Within ωB97M-V/SMD//B3LYP-D4 with no outer waters, the aqueous [Ir(OH)2(H2O)4]⁺ ion (geometry: octahedral, multiplicity: 1) is found to have a Wiberg bond index (WBI) between Ir and the hydroxo ligand of 0.56, a minimum Ir–water Wiberg bond order of 0.27 and a largest Wiberg index between iridium and any aqua ligand of 0.37.